Calculated properties

Calculations on the germanium–strontium complex (Ge$_{\mathrm{Zr}}$–Sr$_{\mathrm{Zr}}$) in monoclinic ZrO$_2$ (q = -1, S = 1/2, approximately C1 symmetry) with r2SCAN on HSE06 geometries (remark: this charge is never the stable one) yield a total spin population on the Ge atoms of -0.01 electrons, a total spin population on the O atoms of 1.02 electrons, a total spin population on the Sr atoms of 0.01 electrons and a total spin population on the Zr atoms of -0.02 electrons.

Calculations on interstitial Mn in zinc-blende SiGe [F-43m] (an ordered alloy, charge +2, spin 5/2, about Td symmetry) with DD-PBE0 on HSE06 geometries yield a total spin population on the Ge atoms of 0.59 electrons, a total spin population on the Mn atoms of 3.89 electrons and a total spin population on the Si atoms of 0.52 electrons.

With r2SCAN on HSE06 geometries, we obtain for the germanium–hydrogen complex (Ge$_{\mathrm{Y}}$–H$_{\mathrm{i}}$) in bixbyite Y$_2$O$_3$ (net charge +1, electron spin 1/2, host Y site with 6 bonds to O averaging 2.28 Å, symmetry close to C1) (remark: this charge is never the stable one) a total spin population on the Ge atoms of 0.33 electrons, a total spin population on the H atoms of 0.15 electrons, a total spin population on the O atoms of 0.49 electrons and a total spin population on the Y atoms of 0.02 electrons.

With DD-PBE0 on HSE06 geometries, we obtain for the nitrogen–nitrogen complex (N$_{\mathrm{O}}$–N$_{\mathrm{O}}$) in argutite (GeO$_2$) (0 charge state, total spin 1, close to C2h) a total spin population on the Ge atoms of -0.04 electrons, a total spin population on the N atoms of 1.80 electrons and a total spin population on the O atoms of 0.24 electrons.